Simulation summary

## hydroxylated α-cristobalite SiO2(101) (single silanols, 4.9 OH/nm²), band of the Si-O stretch of O bonded to B and Si (mixed with the bend of OH bonded to Si; bend of OH bonded to B; the higher in wavenumber of 2 such; one mode per cell) at the reacting site after the step B-O-H* + Hf(NMe2)4 → B-O-Hf(NMe2)3* + HNMe2 (earlier: BCl3 binds at O-H and loses Cl as HCl, then H2O replaces the grafted group's Cl with OH, releasing HCl (twice)), in-plane cell area of 1.6 nm²
r²SCAN+rVV10 results
remark: such values missed their lab check in r2SCAN+rVV10; the product may have lower forms
harmonic wavenumber: 1096 cm-1